DFT results

With PBEsol, we obtain for neutral antisite Fe on the Ti sublattice (site 3 of 3) in ordered Zr0.25Ti0.75Fe (space group P4/mmm, No. 123) (32-atom simulation cell, with respect to the elemental phases) an E_f of 1.57 eV.
Calculations on the Al1 Fe3 Ga1 (10-11) surface (space group R-3m, No. 166) (16.7 Å thick) with r2SCAN yield a DOS near EF (about ±0.2 eV) of 0.465 states/eV per atom, a spin polarization near the Fermi level of -10.24 % and a highest spin moment of any atom of 2.720 μB.
With rev-vdW-DF2, we obtain for a neutral Sn vacancy in Pt1 S1 Se3 Sn1 (space group P3m1, No. 156) (24 atoms per supercell) a DOS near EF (about ±0.4 eV) of 0.552 states/eV per atom.
With r2SCAN, we obtain for the As2 Mn1 Pd1 Sr1 (100) surface (space group I-4m2, No. 119) (4.2 Å thick) a DOS near EF (about ±0.2 eV) of 0.391 states/eV per atom, a spin polarization near the Fermi level of -21.19 % and a highest spin moment of any atom of 3.972 μB.
Calculations on Pt2 Ru1 Ta1 (space group P4/mmm, No. 123) with AM05 yield a DOS near EF (about ±0.4 eV) of 0.535 states/eV per atom.
With r2SCAN, we obtain for the In1 N6 Sc2 Y3 (010) surface (space group Cmmm, No. 65) (21.3 Å thick) an ionisation energy of 3.51 eV.
With PBEsol, we obtain for TaTiV2Si2 (space group P4mm) a cell volume per atom of 14.3 A^3/atom.
Calculations on Bi5SbTe9 (space group Cm) with r2SCAN+D3(BJ) yield a unit-cell edge length a of 22.74 Å, a cell parameter along the b axis of 4.367 Å, a c-axis lattice parameter of 10.81 Å, a mass per unit volume of 7.367 g/cm3, an average nearest-neighbor distance of 3.074 Å and a ∠(a, c) of the conventional cell of 103.6 degrees.
Calculations on the Pt5 W1 (10-10) surface (space group R32, No. 155) (4.2 Å thick) with LDA (remark: doubtful: it includes the strain energy of another functional's geometry) yield a surface energy γ of 2.87 J m⁻².
Calculations on Hf1 Si2 Ti2 (space group P4/mbm, No. 127) with r2SCAN+SOC (remark: doubtful: it includes the strain energy of another functional's geometry) yield an E_f of -0.79 eV/atom.
With r2SCAN, we obtain for a neutral O self-interstitial in Ba2 Cu1 F2 O2 (space group I4/mmm, No. 139) (35 atoms per supercell) a largest displacement of a host atom of 2.166 Å.
Calculations on a substitutional Sb impurity at the Sn site in a sheet of O2 Sn1 (1/12 substitution) with r2SCAN+D3(BJ) (remark: doubtful) yield a total magnetization of the cell of 0.500 μB and a highest spin moment of any atom of 0.094 μB.
Calculations on a (10-10) film of SnAs (about 10 Å thick) with LDA (remark: doubtful) yield a DOS near EF (about ±0.2 eV) of 0.460 states/eV per atom.
Calculations on a neutral interstitial N atom in Ir1 La2 O2 P2 Ru1 (space group P-4m2, No. 115) (32 atoms per supercell) with vdW-DF2 yield a DOS near EF (about ±0.4 eV) of 0.145 states/eV per atom.
With r2SCAN+SOC, we obtain for a neutral Y vacancy (next to 3 Mg, 12 Rh and 1 Y) in Mg1 Rh8 Y3 (space group Cm, No. 8) (36 atoms per supercell) a DOS near EF (about ±0.4 eV) of 0.784 states/eV per atom.
With PBEsol, we obtain for La1 Lu3 S1 Se1 Te2 (space group Pm, No. 6) a longitudinal acoustic velocity (polycrystalline average) of 3.788 km s⁻¹, a polycrystalline shear wave velocity of 2.007 km s⁻¹ and a θD from elastic constants of 229.6 K.